Calculated properties

Q: What does HSE06 give for orthorhombic BaCeO<sub>3</sub> in No. 62?
A: The energy given off on taking up CO2 is 2.35 eV per molecule.